At the r2SCAN+U level, cubic NiCrF6 [Pn-3] shows a crystallographic density Dx of 3.79 g/cm^3 and a decomposition energy ΔEd (compound minus competing phases) of 12 meV per atom.

According to r²SCAN, L12 Mn3Sb has a crystallographic density Dx of 7.31 g/cm^3, a decomposition energy ΔEd (compound minus competing phases) of 57 meV per atom, a cohesive energy (E_coh) of 3.13 eV atom⁻¹ and a total DOS at the Fermi energy of 0.75 per eV per atom.

According to r2SCAN+rVV10, rhombohedral TlInF6 [R-3] has a crystallographic density Dx of 6.23 g/cm^3, a decomposition energy ΔEd (compound minus competing phases) of 40 meV per atom and a cohesive energy (E_coh) of 3.70 eV atom⁻¹.

At the r2SCAN+U level, monoclinic K2NaMnCl6 [P2_1/c] shows a crystallographic density Dx of 2.39 g/cm^3 and a decomposition energy ΔEd (compound minus competing phases) of 17 meV per atom.

At the r²SCAN level, Pb2YSbO6 [C2/c] shows a crystallographic density Dx of 8.28 g/cm^3, a decomposition energy ΔEd (compound minus competing phases) of 9 meV per atom and a cohesive energy (E_coh) of 5.00 eV atom⁻¹.

According to GGA-PBE, tetragonal Ca2NiN2 [I4/mmm] has a crystallographic density Dx of 3.57 g/cm^3, a decomposition energy ΔEd (compound minus competing phases) of 9 meV per atom and a cohesive energy (E_coh) of 4.49 eV atom⁻¹.

At the r2SCAN+D4 level, YTeI [Pmmn] shows a crystallographic density Dx of 4.90 g/cm^3 and a decomposition energy ΔEd (compound minus competing phases) of 3 meV per atom.

According to r²SCAN, hexagonal DyPtSn [P-62m] has a crystallographic density Dx of 12.25 g/cm^3, a decomposition energy ΔEd (compound minus competing phases) of -153 meV per atom and a total DOS at the Fermi energy of 0.28 per eV per atom.

At the r²SCAN level, tetragonal Rb2MnCl4 [I4/mmm] shows a crystallographic density Dx of 2.96 g/cm^3, a decomposition energy ΔEd (compound minus competing phases) of -5 meV per atom and a cohesive energy (E_coh) of 3.44 eV atom⁻¹. Experimentally, it has a density of 2.97 g/cm³ (K2NiF4 type, immersion).

According to GGA-PBE, KSb(BF4)F3 [P63] has a crystallographic density Dx of 2.63 g/cm^3 and a cohesive energy (E_coh) of 4.50 eV atom⁻¹.

At the r²SCAN level, orthorhombic Sc3HfGeSi7 [Pmm2] shows a crystallographic density Dx of 4.79 g/cm^3, a decomposition energy ΔEd (compound minus competing phases) of 52 meV per atom, a cohesive energy (E_coh) of 5.11 eV atom⁻¹ and a total DOS at the Fermi energy of 0.29 per eV per atom.

At the GGA-PBE level, Ta2WC [P-3m1] shows a crystallographic density Dx of 15.79 g/cm^3, a cohesive energy (E_coh) of 8.26 eV atom⁻¹ and a total DOS at the Fermi energy of 0.76 per eV per atom.

At the r²SCAN level, tetragonal RhOF [P4_2/m] shows a crystallographic density Dx of 6.66 g/cm^3, a decomposition energy ΔEd (compound minus competing phases) of 20 meV per atom and a cohesive energy (E_coh) of 4.33 eV atom⁻¹.

According to GGA-PBE, hexagonal ZrReSi [P-62m] has a crystallographic density Dx of 10.46 g/cm^3, a decomposition energy ΔEd (compound minus competing phases) of -136 meV per atom, a cohesive energy (E_coh) of 6.97 eV atom⁻¹ and a total DOS at the Fermi energy of 0.28 per eV per atom.

According to r2SCAN+rVV10, FrRa2SbBr2 [P-3m1] has a crystallographic density Dx of 6.55 g/cm^3 and a decomposition energy ΔEd (compound minus competing phases) of 76 meV per atom.

At the r²SCAN level, BeSi2N2Br4 [P21] shows a crystallographic density Dx of 3.53 g/cm^3 and a cohesive energy (E_coh) of 4.23 eV atom⁻¹.

At the rev-vdW-DF2 level, PdTeI [P42/mmc] shows a crystallographic density Dx of 6.78 g/cm^3, a decomposition energy ΔEd (compound minus competing phases) of -23 meV per atom and a total DOS at the Fermi energy of 0.37 per eV per atom.

At the r2SCAN+rVV10 level, rhombohedral TlPt2S3 [R-3m] shows a crystallographic density Dx of 8.76 g/cm^3, a decomposition energy ΔEd (compound minus competing phases) of 6 meV per atom and a cohesive energy (E_coh) of 4.49 eV atom⁻¹.

According to r2SCAN+rVV10, Ba2BeBiN [P21/m] (no spin) has a crystallographic density Dx of 4.93 g/cm^3 and a cohesive energy (E_coh) of 4.13 eV atom⁻¹.

At the r²SCAN level, LuAuSi [P-6m2] shows a crystallographic density Dx of 11.66 g/cm^3, a decomposition energy ΔEd (compound minus competing phases) of -23 meV per atom, a cohesive energy (E_coh) of 4.96 eV atom⁻¹ and a total DOS at the Fermi energy of 0.14 per eV per atom.

At the r2SCAN+U level, trigonal CaV2Cl6 [P-31m] shows a crystallographic density Dx of 2.78 g/cm^3.

At the r²SCAN level, LiSc2Cl6 [C2/c] shows a crystallographic density Dx of 2.38 g/cm^3 and a cohesive energy (E_coh) of 4.22 eV atom⁻¹.

According to r²SCAN, CsMgAlF6 [F-43m] has a crystallographic density Dx of 3.94 g/cm^3, a decomposition energy ΔEd (compound minus competing phases) of 214 meV per atom and a cohesive energy (E_coh) of 4.79 eV atom⁻¹.

According to r²SCAN, CsCu2H3 [Cmcm] has a crystallographic density Dx of 4.20 g/cm^3, a decomposition energy ΔEd (compound minus competing phases) of 5 meV per atom and a cohesive energy (E_coh) of 2.68 eV atom⁻¹.

According to r2SCAN+rVV10, monoclinic (H3O)4K3Li(SO4)4 [Pc] has a crystallographic density Dx of 2.15 g/cm^3 and a cohesive energy (E_coh) of 4.02 eV atom⁻¹.

According to r²SCAN, tetragonal KZn4SbAs2 [P4/mmm] has a crystallographic density Dx of 5.12 g/cm^3 and a cohesive energy (E_coh) of 2.19 eV atom⁻¹.

At the r²SCAN level, tetragonal CsCrICl2 [I4/mcm] shows a crystallographic density Dx of 4.04 g/cm^3, a decomposition energy ΔEd (compound minus competing phases) of 65 meV per atom, a cohesive energy (E_coh) of 3.12 eV atom⁻¹ and a total DOS at the Fermi energy of 0.05 per eV per atom.

At the r2SCAN+rVV10 level, tetragonal KAgF2 [I4_1/amd] shows a crystallographic density Dx of 4.70 g/cm^3 and a cohesive energy (E_coh) of 3.51 eV atom⁻¹.

At the r²SCAN level, Cs3Pb2F11 [I4/mmm] shows a crystallographic density Dx of 4.71 g/cm^3, a decomposition energy ΔEd (compound minus competing phases) of 15 meV per atom and a cohesive energy (E_coh) of 3.63 eV atom⁻¹.

According to r2SCAN+rVV10, SOCl2 [P-1] has a crystallographic density Dx of 2.14 g/cm^3, a decomposition energy ΔEd (compound minus competing phases) of 6 meV per atom and a cohesive energy (E_coh) of 2.83 eV atom⁻¹.

At the r2SCAN+rVV10 level, trigonal Ta2WCTe2 [P3m1] shows a crystallographic density Dx of 11.72 g/cm^3, a decomposition energy ΔEd (compound minus competing phases) of 252 meV per atom, a cohesive energy (E_coh) of 6.51 eV atom⁻¹ and a total DOS at the Fermi energy of 0.41 per eV per atom.

According to GGA-PBE, tetragonal LaI2 [I4/mmm] has a crystallographic density Dx of 5.24 g/cm^3, a decomposition energy ΔEd (compound minus competing phases) of -19 meV per atom, a cohesive energy (E_coh) of 3.72 eV atom⁻¹ and a total DOS at the Fermi energy of 0.41 per eV per atom.